Simulation summary

Task: estimate the r²SCAN result for B10CdHf2Nb2O2Ti2 (space group P-6m2).
Answer: heat of formation -1.26 eV atom⁻¹

Q: What does HSE06 give for Ga2GeLi2S6 (space group Fdd2)?
A: The heat of formation is -0.92 eV atom⁻¹.

Q: What does r²SCAN give for Al4Ni7Ta4 (space group P-43m)?
A: The heat of formation is -0.42 eV atom⁻¹.

Q: What does r²SCAN give for Cu2InLa2 (space group P4/mbm)?
A: The heat of formation is -0.37 eV atom⁻¹.

Q: What does r2SCAN+rVV10 give for ordered Mg0.5Zn0.5As (space group P21/c)?
A: The heat of formation is -0.37 eV atom⁻¹.

Q: What does r2SCAN+U give for Co2O6Te (space group P42/mnm)?
A: The heat of formation is -1.18 eV atom⁻¹.

Q: What does r²SCAN give for Hf3Sn2B3 (space group P-6m2)?
A: The heat of formation is -0.72 eV atom⁻¹.

Task: estimate the HSEsol result for CN3Th4 (space group Pm-3m).
Answer: heat of formation -1.41 eV atom⁻¹